Computed values

Within r2SCAN+U shifted to the HSE06 gap, monoclinic manganese niobate (C2/m, No. 12) is found to have an energy at which direct absorption first reaches 1 per micrometre of 3.88 eV, a calculated offset of the absorption onset above the band gap of 0.10 eV, an energy at which direct absorption first reaches 10 per micrometre of 4.55 eV, a direct absorption coefficient at 589 nm of 0.00 per μm and a theoretical maximum power conversion efficiency of a 0.5 μm thick solar cell from direct absorption of 0.1 %. (C10H10N2I)(PF6) (C2/m) was studied in r2SCAN+rVV10 shifted to the HSE06 gap, where its energy at which direct absorption first reaches 1 per micrometre equals 4.67 eV, its calculated offset of the absorption onset above the band gap equals 0.00 eV, its energy at which direct absorption first reaches 10 per micrometre equals 4.70 eV, its direct absorption coefficient at 589 nm equals 0.00 per μm and its theoretical maximum power conversion efficiency of a 0.5 μm thick solar cell from direct absorption equals 0.0 %. Na2CaZrSi2O7F2 (P21/c) was studied in r2SCAN shifted to the HSE06 gap, where its energy at which direct absorption first reaches 1 per micrometre equals 6.84 eV, its calculated offset of the absorption onset above the band gap equals 0.11 eV, its energy at which direct absorption first reaches 10 per micrometre equals 7.01 eV, its direct absorption coefficient at 589 nm equals 0.00 per μm and its theoretical maximum power conversion efficiency of a 0.5 μm thick solar cell from direct absorption equals 0.0 %. Within r2SCAN+rVV10 shifted to the HSE06 gap, rhombohedral Br6 Ga1 Li1 Pb2 (R3, No. 146) is found to have an energy at which direct absorption first reaches 1 per micrometre of 3.33 eV, a calculated offset of the absorption onset above the band gap of 0.21 eV, an energy at which direct absorption first reaches 10 per micrometre of 3.96 eV, a direct absorption coefficient at 589 nm of 0.00 per μm and a theoretical maximum power conversion efficiency of a 0.5 μm thick solar cell from direct absorption of 1.9 %. Within r2SCAN shifted to the HSE06 gap + SOC, monoclinic Br2 C1 N2 Pb2 (C2/m, No. 12) is found to have an energy at which direct absorption first reaches 1 per micrometre of 3.00 eV, a calculated offset of the absorption onset above the band gap of 0.27 eV, an energy at which direct absorption first reaches 10 per micrometre of 3.34 eV, a direct absorption coefficient at 589 nm of 0.00 per μm and a theoretical maximum power conversion efficiency of a 0.5 μm thick solar cell from direct absorption of 4.7 %. Within r2SCAN shifted to the HSE06 gap, trigonal Cd1 F6 K1 Tl1 (P312, No. 149) is found to have an energy at which direct absorption first reaches 1 per micrometre of 5.67 eV, a calculated offset of the absorption onset above the band gap of 0.54 eV, an energy at which direct absorption first reaches 10 per micrometre of 6.20 eV, a direct absorption coefficient at 589 nm of 0.00 per μm and a theoretical maximum power conversion efficiency of a 0.5 μm thick solar cell from direct absorption of 0.0 %. monoclinic Ce1 O4 Rb2 Sr1 (P2/m, No. 10) was studied in r2SCAN shifted to the HSE06 gap, where its energy at which direct absorption first reaches 1 per micrometre equals 4.37 eV, its calculated offset of the absorption onset above the band gap equals 0.31 eV, its energy at which direct absorption first reaches 10 per micrometre equals 4.72 eV, its direct absorption coefficient at 589 nm equals 0.00 per μm and its theoretical maximum power conversion efficiency of a 0.5 μm thick solar cell from direct absorption equals 0.0 %. Within r2SCAN+rVV10 shifted to the HSE06 gap, monoclinic C4H8N2O3 (P21, No. 4) is found to have an energy at which direct absorption first reaches 1 per micrometre of 6.15 eV, a calculated offset of the absorption onset above the band gap of 0.18 eV, an energy at which direct absorption first reaches 10 per micrometre of 6.72 eV, a direct absorption coefficient at 589 nm of 0.00 per μm and a theoretical maximum power conversion efficiency of a 0.5 μm thick solar cell from direct absorption of 0.0 %. monoclinic Ba3 Be2 O5 (P21/c, No. 14) was studied in r2SCAN shifted to the HSE06 gap, where its energy at which direct absorption first reaches 1 per micrometre equals 5.47 eV, its calculated offset of the absorption onset above the band gap equals 0.44 eV, its energy at which direct absorption first reaches 10 per micrometre equals 6.09 eV, its direct absorption coefficient at 589 nm equals 0.00 per μm and its theoretical maximum power conversion efficiency of a 0.5 μm thick solar cell from direct absorption equals 0.0 %. monoclinic Li5 O4 Rh1 (P2/m, No. 10) was studied in r2SCAN shifted to the HSE06 gap, where its energy at which direct absorption first reaches 1 per micrometre equals 3.65 eV, its calculated offset of the absorption onset above the band gap equals 0.31 eV, its energy at which direct absorption first reaches 10 per micrometre equals 3.84 eV, its direct absorption coefficient at 589 nm equals 0.00 per μm and its theoretical maximum power conversion efficiency of a 0.5 μm thick solar cell from direct absorption equals 1.0 %. Within r2SCAN shifted to the HSE06 gap, monoclinic Na1 O4 Pb1 Rb3 (P21/c, No. 14) is found to have an energy at which direct absorption first reaches 1 per micrometre of 3.18 eV, a calculated offset of the absorption onset above the band gap of 0.04 eV, an energy at which direct absorption first reaches 10 per micrometre of 3.57 eV, a direct absorption coefficient at 589 nm of 0.00 per μm and a theoretical maximum power conversion efficiency of a 0.5 μm thick solar cell from direct absorption of 2.9 %. rhombohedral boron monoselenide (R3m, No. 160) was studied in r2SCAN+rVV10 shifted to the HSE06 gap, where its energy at which direct absorption first reaches 1 per micrometre equals 3.96 eV, its calculated offset of the absorption onset above the band gap equals 1.32 eV, its energy at which direct absorption first reaches 10 per micrometre equals 4.30 eV, its direct absorption coefficient at 589 nm equals 0.00 per μm and its theoretical maximum power conversion efficiency of a 0.5 μm thick solar cell from direct absorption equals 0.0 %.